Computed values

At the LAK on r2SCAN geometries level, an O atom (bonded to 1 Ga and 3 Zn; 3.92 Å from the defect) at interstitial H (charge +1; as a hydroxyl; nearest metals Zn at 2.4 Å, In at 2.5 Å, Zn at 2.6 Å, Ga at 2.8 Å and Zn at 3.5 Å) in amorphous indium gallium zinc oxide with an atomic ratio of In:Ga:Zn = 1:3:2 (remark: such values missed their lab check; a learned potential made the glass) shows a ¹⁷O quadrupole coupling C_Q (eQV_zz/h) of -2.81 MHz.

At the HSE06 on r2SCAN geometries level, an O atom (bonded to 4 Zn; 3.73 Å from the defect) at interstitial H (charge -1; as H on metal; nearest metals In at 1.8 Å, Zn at 2.7 Å, In at 2.8 Å, Zn at 2.9 Å and Zn at 2.9 Å) in a-In-Zn-O (cation ratio In:Zn = 1:5) (remark: such values missed their lab check; a learned potential made the glass; usually not the lowest form at this charge; includes a lasting rearrangement of the glass) shows a ¹⁷O quadrupole coupling C_Q (eQV_zz/h) of 2.21 MHz.

At the r2SCAN with semicore states level, an O atom (bonded to 1 In and 3 Zn at 1.92 to 2.22 Å) in a-In-Zn-O (cation ratio In:Zn = 1:2) (quenched structure 6, no defects) (remark: such values missed their lab check; a learned potential made the glass) shows a ¹⁷O quadrupole coupling C_Q (eQV_zz/h) of -2.03 MHz.

At the HSE06 on r2SCAN geometries level, an O atom (bonded to 4 In; 3.84 Å from the defect) at interstitial H (charge +1; as a hydroxyl; nearest metals In at 2.6 Å, In at 2.6 Å, In at 2.6 Å, In at 2.8 Å and In at 3.2 Å) in a-In-Ga-O (cation ratio In:Ga = 3:1) (remark: such values missed their lab check; a learned potential made the glass; includes a lasting rearrangement of the glass; the sign means little, as η is near 1) shows a ¹⁷O quadrupole coupling C_Q (eQV_zz/h) of 3.52 MHz.

According to r2SCAN, an O atom (bonded to 1 In, 1 Ga and 2 Zn; 3.62 Å from the defect) at an O vacancy holding one H (charge -1; as H on metal; the missing O was bonded to 2 Ga and 1 Zn; nearest metals Ga at 1.4 Å, Ga at 2.1 Å, Zn at 2.6 Å, Ga at 2.9 Å and Ga at 3.1 Å) in amorphous indium gallium zinc oxide with an atomic ratio of In:Ga:Zn = 1:2:1 (remark: such values missed their lab check; a learned potential made the glass; it may ionize in a larger cell; metals trap two of the electrons, and in HSE06 such forms are almost never as stable as charge +1; the sign means little, as η is near 1) has a ¹⁷O quadrupole coupling C_Q (eQV_zz/h) of 2.19 MHz and an asymmetry parameter of the nuclear quadrupole interaction of 0.99.

At the LAK on r2SCAN geometries level, an O atom (bonded to 3 In at 2.13 to 2.26 Å) in In₂O₃ in the amorphous phase (quenched structure 5, no defects) (remark: such values missed their lab check; a learned potential made the glass; the sign means little, as η is near 1) shows a ¹⁷O quadrupole coupling C_Q (eQV_zz/h) of 2.73 MHz.

At the r2SCAN level, an O atom (bonded to 1 Ga and 3 Zn; 3.52 Å from the defect) at an O vacancy (charge +2; the missing O was bonded to 1 Ga and 2 Zn; nearest metals Zn at 1.8 Å, Ga at 1.9 Å, Zn at 2.2 Å, Ga at 3.1 Å and Zn at 3.4 Å) in a-Ga-Zn-O (cation ratio Ga:Zn = 1:2) (remark: such values missed their lab check; a learned potential made the glass; includes a lasting rearrangement of the glass) shows a ¹⁷O quadrupole coupling C_Q (eQV_zz/h) of 3.44 MHz and an asymmetry parameter of the nuclear quadrupole interaction of 0.81.

At the HSE06 on r2SCAN geometries level, an O atom (bonded to 3 In and 1 Zn; 3.48 Å from the defect) at an O vacancy (charge 0; the missing O was bonded to 2 In and 2 Zn; nearest metals Zn at 1.8 Å, In at 1.9 Å, Zn at 2.1 Å, In at 2.4 Å and Ga at 3.4 Å) in amorphous indium gallium zinc oxide with an atomic ratio of In:Ga:Zn = 4:2:3 (remark: such values missed their lab check; a learned potential made the glass; the sign means little, as η is near 1) shows a ¹⁷O quadrupole coupling C_Q (eQV_zz/h) of 2.49 MHz.

At the r2SCAN level, an O atom (bonded to 2 In and 1 Ga; to 3 In and 1 Ga without the defect; 2.83 Å from the defect) at an O vacancy holding one H (charge +1; as H on metal; the missing O was bonded to 1 In and 2 Ga; nearest metals In at 1.6 Å, Ga at 1.9 Å, Ga at 3.2 Å, In at 3.2 Å and Ga at 3.3 Å) in a-In-Ga-O (cation ratio In:Ga = 2:1) (remark: such values missed their lab check; a learned potential made the glass; includes a lasting rearrangement of the glass) shows a ¹⁷O quadrupole coupling C_Q (eQV_zz/h) of 4.97 MHz and an asymmetry parameter of the nuclear quadrupole interaction of 0.16.

According to HSE06 on r2SCAN geometries, an O atom (bonded to 2 Ga and 2 Zn; 2.30 Å from the defect) at an O vacancy with one H 2.9 Å away (charge -1; as H on metal; the missing O was bonded to 2 In, 1 Ga and 1 Zn; the metals nearest to the vacant site are Ga at 1.6 Å, In at 1.9 Å, Zn at 2.3 Å, In at 2.3 Å and Zn at 3.0 Å) in amorphous indium gallium zinc oxide with an atomic ratio of In:Ga:Zn = 2:1:1 (remark: such values missed their lab check; a learned potential made the glass; it may ionize in a larger cell; metals trap two of the electrons, and in HSE06 such forms are almost never as stable as charge +1) has a ¹⁷O quadrupole coupling C_Q (eQV_zz/h) of 2.02 MHz.

According to r2SCAN with semicore states, an O atom (bonded to 1 In, 1 Ga and 2 Zn at 1.86 to 2.24 Å) in amorphous indium gallium zinc oxide with an atomic ratio of In:Ga:Zn = 5:1:6 (quenched structure 5, no defects) (remark: such values missed their lab check; a learned potential made the glass) has a ¹⁷O quadrupole coupling C_Q (eQV_zz/h) of -3.90 MHz.

According to HSE06 on r2SCAN geometries, an O atom (bonded to 1 In and 2 Ga; 3.08 Å from the defect) at an O vacancy holding two H (charge +2; as one H on metal and a hydroxyl; the missing O was bonded to 1 In, 1 Ga and 1 Zn; nearest metals Zn at 1.9 Å, Ga at 1.9 Å, In at 2.3 Å, Ga at 3.3 Å and In at 3.7 Å) in amorphous indium gallium zinc oxide with an atomic ratio of In:Ga:Zn = 3:2:1 (remark: such values missed their lab check; a learned potential made the glass) has a ¹⁷O quadrupole coupling C_Q (eQV_zz/h) of 5.37 MHz.

At the LAK on r2SCAN geometries level, an O atom (bonded to 3 In and 1 Zn; 2.85 Å from the defect) at an O vacancy with one H 2.3 Å away (charge -1; as H on metal; the missing O was bonded to 1 In and 2 Zn; the metals nearest to the vacant site are Zn at 1.5 Å, Zn at 1.6 Å, In at 1.8 Å, In at 3.0 Å and In at 3.7 Å) in amorphous In-Zn oxide (In:Zn = 5:1) (remark: such values missed their lab check; a learned potential made the glass; it may ionize in a larger cell; metals trap two of the electrons, and in HSE06 such forms are almost never as stable as charge +1) shows a ¹⁷O quadrupole coupling C_Q (eQV_zz/h) of 1.54 MHz.

According to r2SCAN, an O atom (bonded to 1 In and 2 Ga; 3.40 Å from the defect) at an O vacancy holding two H (charge 0; as two H on metals; the missing O was bonded to 3 In and 1 Ga; nearest metals In at 1.9 Å, In at 2.1 Å, Ga at 2.4 Å, In at 2.5 Å and In at 3.9 Å) in amorphous In-Ga oxide (In:Ga = 1:1) (remark: such values missed their lab check; a learned potential made the glass) has a ¹⁷O quadrupole coupling C_Q (eQV_zz/h) of 5.49 MHz and an asymmetry parameter of the nuclear quadrupole interaction of 0.18.

At the LAK on r2SCAN geometries level, an O atom (bonded to 1 In and 3 Zn; 3.83 Å from the defect) at interstitial H (charge -1; as H on metal; nearest metals Zn at 1.6 Å, Zn at 1.7 Å, Zn at 2.8 Å, Zn at 3.1 Å and Zn at 3.2 Å) in a-In-Zn-O (cation ratio In:Zn = 1:3) (remark: such values missed their lab check; a learned potential made the glass; usually not the lowest form at this charge; includes a lasting rearrangement of the glass) shows a ¹⁷O quadrupole coupling C_Q (eQV_zz/h) of -1.79 MHz.

According to HSE06 on r2SCAN geometries, an O atom (bonded to 2 In and 1 Zn; to 2 In, 1 Ga and 1 Zn without the defect; 2.52 Å from the defect) at interstitial H (charge +1; as a hydroxyl; nearest metals In at 2.8 Å, Zn at 2.8 Å, In at 2.9 Å, Ga at 3.4 Å and In at 3.7 Å) in amorphous indium gallium zinc oxide with an atomic ratio of In:Ga:Zn = 10:1:1 (remark: such values missed their lab check; a learned potential made the glass; includes a lasting rearrangement of the glass) has a ¹⁷O quadrupole coupling C_Q (eQV_zz/h) of 3.91 MHz.